We ran WC on Cu3FeSe2S2 (space group Cmm2) and found that its density of states N(E) averaged over approximately E_F ± 0.2 eV is 0.372 states/eV per atom, its spin polarization P close to the Fermi level is 94.51 % and its largest atomic spin magnetic moment is 2.528 Bohr magnetons.
We ran PBEsol on CuLi8 (space group I4/mmm) and found that its density of states N(E) averaged over approximately E_F ± 0.2 eV is 0.467 states/eV per atom.